* AlSr6Zn5(010) surface [Cmmm], slab thickness = 16.2 Å: OFR2 electron work function 2.79 eV
* GeNbSc, (001)-oriented film, thickness ≈ 7 Å, indices referred to the ordered cell: HISS+SOC electron work function 2.26 eV
* RuCu, (11-20) film, about 8 Å thick, with Co for the outermost Ru: r2SCAN meta-GGA (remark: doubtful) electron work function 4.44 eV
* Ag3Pt2Sc3(10-10) surface [P-62m], slab thickness = 12.5 Å: rev-vdW-DF2 electron work function 3.84 eV
* Ag6Pt7(10-11) surface [R-3m], slab thickness = 13.5 Å: HSE06 hybrid DFT electron work function 4.70 eV
* RhSnSr(100) surface [P4/nmm], slab thickness = 11.2 Å: DFT (PBEsol) electron work function 3.14 eV
* Sc3GeN [P4/mbm], (100) surface, 6.1 Å film: DFT (PBEsol) electron work function 2.75 eV
* CuNi2(001) surface [I41/amd], slab thickness = 15.7 Å: HISS (remark: doubtful) electron work function 4.06 eV
* HfPt2S3Se3, N_S center (site 2 of 3) in a sheet, 1 out of 9: DFT-LDA (remark: doubtful) electron work function 5.65 eV
* HfPt7(100) surface [I4/mmm], slab thickness = 9.9 Å: DFT (PBEsol) electron work function 5.25 eV
* MoNb8V2, (100)-oriented film, thickness ≈ 8 Å, indices referred to the ordered cell: DFT (PBEsol) electron work function 4.05 eV
* Ti3SiC, (001) film, about 12 Å thick (on the ordered crystal's own axes), with Hf for the outermost Ti: HSE06 hybrid DFT electron work function 4.00 eV
* GeIr3(101) surface [I4/mcm], slab thickness = 4.4 Å: DFT (PBEsol) electron work function 5.05 eV
* Co2CrIr(001) surface [Cmcm], slab thickness = 8.0 Å: DFT (PBEsol) (remark: doubtful) electron work function 5.27 eV
* Hf2N2Zr(11-20) surface [R3m], slab thickness = 8.0 Å: DFT (PBEsol) electron work function 3.45 eV
* Br6Fr2Nb(111) surface [Fm-3m], slab thickness = 12.4 Å: SCAN+rVV10 electron work function 3.97 eV
* AgSr2(101) surface [I4/mcm], slab thickness = 13.2 Å: v2-sregTM electron work function 2.64 eV
* Fe4NiPd4(100) surface [I4/mmm], slab thickness = 8.0 Å: HSEsol electron work function 4.09 eV
* Sc5GaTe4 [I4/m], (110) surface, 12.9 Å film: r2SCAN meta-GGA electron work function 3.32 eV
* Co2InNb2(100) surface [P4/mbm], slab thickness = 10.5 Å: HSE06 hybrid DFT electron work function 4.05 eV
* Au2Sn3(10-11) surface [R-3c], slab thickness = 11.7 Å: HSEsol+SOC electron work function 4.57 eV
* ErFe2B2 [I4/mmm], (100) surface, 7.1 Å film: DFT (PBEsol) electron work function 4.41 eV
* manganese aluminum(100) surface [Pmma], slab thickness = 8.5 Å: PBEsol+SOC electron work function 4.70 eV
* Mo4Nb(100) surface [I4/m], slab thickness = 10.6 Å: r2SCAN meta-GGA electron work function 4.17 eV
* Ti3Ir [Immm], (010) surface, 8.8 Å film: DFT (PBEsol) electron work function 4.42 eV
* Al4Ir3Rh(100) surface [I4/mmm], slab thickness = 10.6 Å: r2SCAN meta-GGA electron work function 5.08 eV
* HfSe8SnTa2 [P2/m], 2D sheet, 2L: HSE06+D3(BJ) electron work function 5.30 eV
* Hf3Te2 [I4/mmm], sheet, 3 layers: HISS electron work function 4.08 eV
* Pt2Ni [I4/mmm], (001) surface, 11.0 Å film: DFT (PBEsol) electron work function 5.66 eV
* ordered W0.5Mo0.5Al(110) surface [P4mm], slab thickness = 4.6 Å: DFT (PBEsol) electron work function 4.54 eV
* B2BaIr2(101) surface [I4/mmm], slab thickness = 11.1 Å: r2SCAN meta-GGA electron work function 4.26 eV
* CrCo2Ge [Fm-3m], (110) surface, 6.0 Å film: r2SCAN meta-GGA (remark: doubtful) electron work function 4.47 eV